Simulation summary

r²SCAN+rVV10 gives the reaction O-H* + Zr(NMe2)4 → O-Zr(NMe2)3* + HNMe2 (first ligand exchange) on hydroxylated (001) surface of monoclinic ZrO2, bearing 7.5 bridging OH groups per square nanometre (1.07 nm² slab cell) (remark: this method missed its lab check on barriers; no saddle was found; the barrier from the intact adsorbed state is unknown) an energy barrier measured from the start of the path of 0.00 eV.

HSE06-D3(BJ)//r²SCAN+rVV10 predicts that the reaction O-H* + Ru(EtCp)2 → O-Ru(EtCp)* + EtCpH (Ru(EtCp)2 = bis(ethylcyclopentadienyl)ruthenium) at a full inhibitor layer of aniline (bound by aniline + OH* → C6H6N* + H2O; 4.5 per nm²), less one molecule per cell, on amorphous Al2O3 with 7.2 OH per nm² (1.11 nm² cell) (remark: not checked against measurements; a surface atom is drawn up, over an unknown barrier; crowded by its periodic images; from a constrained structure, not a true saddle; one patch of a glass that a learned potential made; the slab has a lower form) has an energy barrier with respect to the adsorbed state of 5.06 eV.

RPBE//r²SCAN+rVV10 gives the reaction N-H* + GaMe3 → N-GaMe2* + CH4 (first ligand exchange) on (10-10)-oriented AlN functionalized with a single NH2 at every surface Al site and a single H at every surface N site (periodic cell with a 0.93 nm² cross section) (remark: r2SCAN+rVV10 missed its lab check on barriers) a ΔE‡ relative to the adsorbed reactants of 1.24 eV, an E_TS relative to the separated reactants of 1.47 eV and a reverse barrier from the adsorbed products of 1.43 eV.

rev-vdW-DF2//r²SCAN+rVV10 predicts that the reaction O-HfBr3* + H2S → O-HfBr2(SH)* + HBr (co-reactant's ligand exchange; following O-H* + HfBr4 → O-HfBr3* + HBr; the grafted Hf is bonded to one O and one OH of the surface) on α-cristobalite SiO2(101) with 4.9 single silanols per nm² (1.63 nm² cell) (remark: r2SCAN+rVV10 missed its lab check on barriers) has an activation energy with respect to the adsorbed reactant of 0.88 eV, a transition state energy with respect to the isolated reactants of 0.44 eV, a reverse barrier from the adsorbed products of 0.13 eV and an energetic span δE, max(E_j − E_i) with state j after state i, desorption included of 1.08 eV.

r²SCAN+rVV10 gives the reaction H* + H* → H2(g) (recombinative desorption) at facing atoms of two dimer rows (Ge-H and Ge-H) on Si(001)-2x1:H (2.36 nm² slab cell) (remark: this method missed its lab check on barriers; the path was followed in a higher electronic state) a barrier height of 2.06 eV and a reverse barrier from the adsorbed products of 0.33 eV.

RPBE//r²SCAN+rVV10 gives the reaction SiF4(g) → SiF3* + F* (dissociative adsorption) at two neighbouring atoms of a step's edge (bare C and bare C) on H-covered 4H-SiC(0001) with bilayer steps, apart from the reacting sites (2.62 nm² slab cell) (remark: r2SCAN+rVV10 missed its lab check on barriers; a barrierless path may exist; a spin crossing wasn't calculated) an activation energy with respect to the adsorbed reactant of 1.66 eV, a transition state energy with respect to the isolated reactants of 1.79 eV, a reverse barrier height E_b,rev of 1.83 eV and an overall kinetic barrier (largest cumulative energy climb between any state and a later one) of 1.79 eV.

HSE06-D3(BJ)//r²SCAN+rVV10 predicts that the etch step (*N)3Si(NH2) + H2O(g) → (*N)3Si(OH) + NH3(g) (H2O replacing NH2) on amorphous Si3N4 surface terminated with 4.3 NH2 and 4.3 NH per nm² (Si center with Si-N distances of 1.72, 1.75, 1.77 and 1.77 Å before reaction, 1.72 Å bond cleaved, 1.16 nm² simulation cell) (remark: r2SCAN+rVV10 missed its lab check on barriers; its edge-sharing tetrahedra may be unusually reactive; one patch of a glass that a learned potential made; one site of one small amorphous model; the surface is metastable, as it has a lower form) has a reaction barrier measured from the adsorbed initial state of 1.68 eV, a barrier height relative to the separated reactants of 0.97 eV and a reverse barrier from the adsorbed products of 1.70 eV.

optB88-vdW//r²SCAN+rVV10 predicts that the reaction Si-H* + BuSH → Si-SBu* + H2 (BuSH = butanethiol) on H-terminated Si(100)-(2×1), one H per surface dimer atom (lateral cell area: 1.18 nm²) (remark: r2SCAN+rVV10 missed its lab check on barriers) has an energy barrier with respect to the adsorbed state of 1.67 eV and a TS energy relative to separated reactants of 1.16 eV.

rev-vdW-DF2 on r²SCAN+rVV10 geometries predicts that the reaction Si-N + HF → Si-F + H-N of one molecule with one Si-N bond in amorphous SiOCN with 11 at.% H (Si40O40N18C10H14 model) (for the bond that gave the lowest TS in the search) (remark: barely checked against measurements; the glass is a bond-switching model; probably about 0.2 eV too low, to judge by coupled cluster on molecules; the molecule may have easier ways to react) has a barrier height from the molecule's lowest-energy configuration adjacent to the bond of 0.66 eV.

rev-vdW-DF2//r²SCAN+rVV10 predicts that the etch step *RuF4 + *F → RuF5(g) (the Ru is an adatom, and takes F from the terrace) on Ru(0001) with 1.0×10¹⁴ cm⁻² F adsorbed on the terrace (lateral cell area of 1.01 nm²) (remark: not checked against measurements; its electronic state is in doubt; other bonds change too) has an activation energy barrier of 0.83 eV.

ωB97M-V//r²SCAN+rVV10 predicts that the reaction O-H* + AlMe2Cl → O-AlMeCl* + CH4 (first ligand exchange) on amorphous Ta2O5 with a surface OH concentration of 4.7 per nm² (1.27 nm² slab cell) (remark: r2SCAN+rVV10 missed its lab check on barriers; one patch of a glass that a learned potential made; other bonds change too) has an activation energy with respect to the adsorbed reactant of 0.83 eV.

ωB97M-V//r²SCAN+rVV10 gives the ligand transfer F* + TiCl4 → Cl* + TiFCl3, which hands Cl to a top Al atom (originally bonded to 5 F) on α-AlF3(01-12) at its fivefold site (1.92 nm² cell) (remark: r2SCAN+rVV10 missed its lab check on barriers; a higher saddle may lie on the way; a lower path may exist; the saddle may be that of another motion) a reaction barrier with respect to the adsorbed reactant of 1.08 eV, a TS energy relative to separated reactants of -0.48 eV and a reverse barrier from the adsorbed products of 0.02 eV.

ωB97M-V//r²SCAN+rVV10 predicts that the reaction Hf(OtBu)4 → Hf(OtBu)3* + OtBu* (Hf(OtBu)4 = tetrakis(tert-butoxo)hafnium) on OH-terminated amorphous HfO2 (6.7 OH nm⁻²) (lateral cell area: 2.39 nm²) (remark: r2SCAN+rVV10 missed its lab check on barriers; a higher saddle may lie on the way; an approximate top, which may be no true saddle; one patch of a glass that a learned potential made) has an energy barrier with respect to the adsorbed state of 0.92 eV and a TS energy relative to separated reactants of -1.79 eV.

r²SCAN+rVV10 gives the etch step (*NH)2(*O)Si(OH) + H2O(g) → (*NH)(*O)Si(OH)2 + *NH2 (H2O breaking the Si-N back bond) on amorphous Si2N2O with 1.7 NH2, 3.4 OH and 3.4 NH per nm² (at the Si that starts bonded to O at 1.62, O at 1.66, N at 1.70 and N at 1.73 Å, whose 1.73 Å bond breaks, 1.18 nm² cell) (remark: this method missed its lab check on barriers; its edge-sharing tetrahedra may be unusually reactive; one patch of a glass that a learned potential made; one site of one small amorphous model; the surface is metastable, as it has a lower form) a reaction barrier measured from the adsorbed initial state of 1.48 eV, a barrier height relative to the separated reactants of 0.74 eV and a back-reaction barrier of 1.70 eV.

RPBE//r²SCAN+rVV10 predicts that the reaction MoCp2H2 → MoH(C5H5)2* + H* (MoCp2H2 = bis(cyclopentadienyl)dihydridomolybdenum) on bare Mo(110) (1.12 nm² cell) (remark: r2SCAN+rVV10 missed its lab check on barriers; a lower path may exist; the adsorbed molecule has a nearly broken bond; the saddle may be that of another motion) has an energy barrier with respect to the adsorbed state of 0.28 eV.

RPBE//r²SCAN+rVV10 predicts that the reaction H* + H* → H2(g) (recombinative desorption) with one atom from each of two neighbouring top atoms that aren't dimerised (GeH-H and GeH-H) on Ge(001)-2x1:H (2.56 nm² slab cell) (remark: r2SCAN+rVV10 missed its lab check on barriers; a lower path may exist) has a barrier height of 1.84 eV and a reverse barrier from the adsorbed products of 2.15 eV.

rev-vdW-DF2//r²SCAN+rVV10 predicts that the reaction [C4H10O3Si]H* + MoCl5 → [C4H10O3Si]MoCl4* + HCl at a full inhibitor layer of butyltrihydroxysilane (bound by Si(nBu)(OH)3 → SiC4H11O3* + ½ H2; 5.4 per nm²), less one molecule per cell, on bare W(110) (1.48 nm² cell) (remark: not checked against measurements; an unconfirmed saddle; the adsorbed precursor is ionized, so this holds only at about one per cell; the reference layer relaxed to a lower form) has an energy barrier with respect to the adsorbed state of 1.30 eV.

RPBE//r²SCAN+rVV10 predicts that the reaction CH3* + H* → CH4(g) (recombinative desorption) at two bonded surface atoms (Ga-CH3 and N-H) on otherwise clean GaN(10-10) surface (1.32 nm² slab cell) (remark: r2SCAN+rVV10 missed its lab check on barriers) has a barrier height of 2.36 eV and a reverse barrier from the adsorbed products of 1.14 eV.